crystal, space group, case, theory, remark, result
CuPtBa2, R3m, -, HSE06, -, average DOS within approximately ±0.2 eV of the Fermi level 0.710 states/eV per atom
Mo2V(001), C2/m, d_slab = 17.4 Å, HSE06, -, average DOS within approximately ±0.2 eV of the Fermi level 0.507 states/eV per atom
Ga5PtSc3, P-62m, -, PBEsol, -, average DOS within approximately ±0.2 eV of the Fermi level 0.252 states/eV per atom; arithmetic mean of the Voigt and Reuss shear moduli 72.27 GPa; Young's modulus (Voigt–Reuss–Hill average) 178.2 GPa; single-crystal elastic constant C11 192.4 GPa; single-crystal elastic constant C12 60.30 GPa; single-crystal elastic constant C13 76.08 GPa
ordered Ba0.5Sr0.5Al(110), Cmcm, d_slab = 4.4 Å, r2SCAN, -, average DOS within approximately ±0.2 eV of the Fermi level 0.693 states/eV per atom
MgSc2Pt2, P4/mbm, "(100) surface, 7.5 Å film", TM, doubtful, average DOS within approximately ±0.2 eV of the Fermi level 0.830 states/eV per atom
MoNb5(110), P4/mmm, d_slab = 6.9 Å, r2SCAN+SOC, -, average DOS within approximately ±0.2 eV of the Fermi level 1.045 states/eV per atom
InMg6Ba2(100), C2/m, d_slab = 5.3 Å, HISS, -, average DOS within approximately ±0.2 eV of the Fermi level 0.706 states/eV per atom
MnCrV3(001), Cmcm, d_slab = 8.1 Å, r2SCAN, -, average DOS within approximately ±0.2 eV of the Fermi level 0.834 states/eV per atom
Zn6CuZr2, -, "(0001) film, about 11 Å thick, orientation given in the ordered crystal's axes, with magnesium in place of the outermost zinc", PBEsol, -, average DOS within approximately ±0.2 eV of the Fermi level 0.875 states/eV per atom
Sc3CuAl2, -, "(101) film, about 12 Å thick ({310} on the underlying cubic axes), with In for the outermost Al", HSEsol, -, average DOS within approximately ±0.2 eV of the Fermi level 0.375 states/eV per atom
Al2PdLa2(110), C2/m, d_slab = 8.4 Å, HISS, -, average DOS within approximately ±0.2 eV of the Fermi level 0.557 states/eV per atom
Y2SiSe(11-20), R-3m, d_slab = 8.1 Å, LDA, -, average DOS within approximately ±0.2 eV of the Fermi level 0.467 states/eV per atom
Sn2InY2(100), P4/mbm, d_slab = 15.4 Å, r2SCAN+D3(BJ)-ATM, doubtful, average DOS within approximately ±0.2 eV of the Fermi level 0.407 states/eV per atom
Ni2ZrMg(010), Amm2, d_slab = 5.0 Å, PBEsol, -, average DOS within approximately ±0.2 eV of the Fermi level 0.889 states/eV per atom
GaIr2W(110), P4/mmm, d_slab = 10.0 Å, HSE06, doubtful, average DOS within approximately ±0.2 eV of the Fermi level 0.447 states/eV per atom
Ti4Mg2CN(11-20), P-3m1, d_slab = 7.6 Å, PBEsol, -, average DOS within approximately ±0.2 eV of the Fermi level 0.939 states/eV per atom
RhSr2(110), Fm-3m, d_slab = 10.2 Å, SCAN+rVV10, -, average DOS within approximately ±0.2 eV of the Fermi level 0.867 states/eV per atom
LaSb, P4/mmm, "(110) surface, 14.6 Å film", LDA, doubtful, average DOS within approximately ±0.2 eV of the Fermi level 0.488 states/eV per atom
FeLaCN, P4/nmm, -, BLYP, -, average DOS within approximately ±0.2 eV of the Fermi level 0.386 states/eV per atom
SnZnCu2SeTe3, Cm, -, LDA, -, average DOS within approximately ±0.2 eV of the Fermi level 0.104 states/eV per atom
Ni5Co, P-6m2, -, PBEsol, -, average DOS within approximately ±0.2 eV of the Fermi level 1.557 states/eV per atom; spin polarization ratio near the Fermi energy -79.05 %; arithmetic mean of the Voigt and Reuss shear moduli 96.17 GPa; Young's modulus (Voigt–Reuss–Hill average) 253.6 GPa; single-crystal elastic constant C11 391.7 GPa; single-crystal elastic constant C12 174.9 GPa
MgTi4O8, F-43m, "(001) surface, 12.6 Å film", BEEF-vdW, -, average DOS within approximately ±0.2 eV of the Fermi level 0.419 states/eV per atom
Ga2Pd7Sc(100), I4/mmm, d_slab = 8.0 Å, r2SCAN, -, average DOS within approximately ±0.2 eV of the Fermi level 0.336 states/eV per atom
Zr2Hf3C2N3, I4mm, -, HSE06, -, average DOS within approximately ±0.2 eV of the Fermi level 0.204 states/eV per atom
RuTa5(010), Cmmm, d_slab = 20.5 Å, LDA, -, average DOS within approximately ±0.2 eV of the Fermi level 0.884 states/eV per atom
USbTe(100), P4/nmm, d_slab = 6.4 Å, PBEsol, -, average DOS within approximately ±0.2 eV of the Fermi level 2.375 states/eV per atom; spin polarization ratio near the Fermi energy 98.62 %; largest on-site spin moment 2.305 μ_B
Ag2Pd6Pt, C2/m, -, r2SCAN, -, average DOS within approximately ±0.2 eV of the Fermi level 1.357 states/eV per atom
PtAg3, I4/mmm, "(100) surface, 8.1 Å film", WC, -, average DOS within approximately ±0.2 eV of the Fermi level 0.303 states/eV per atom
Zr8N2O(010), C2/m, d_slab = 11.5 Å, LDA, -, average DOS within approximately ±0.2 eV of the Fermi level 0.798 states/eV per atom
Co2Si3, -, "(0001) film, ca. 9 Å thick, outermost silicon exchanged for germanium", LDA, -, average DOS within approximately ±0.2 eV of the Fermi level 0.717 states/eV per atom
Zn2Mg3Sr4(110), C2/m, d_slab = 4.3 Å, PBEsol, doubtful, average DOS within approximately ±0.2 eV of the Fermi level 0.984 states/eV per atom
GaZnSc2, -, "(110) film, ca. 9 Å thick, outermost gallium exchanged for gold", PBEsol, -, average DOS within approximately ±0.2 eV of the Fermi level 0.805 states/eV per atom